Crystal, Symmetry, System, Functional, Remark, Mean electron mass [m_e]
CuAu-ordered Ga0.5Al0.5As, "P-4m2, #115", +1.6% [001] uniaxial strain, AM05, doubtful, 0.07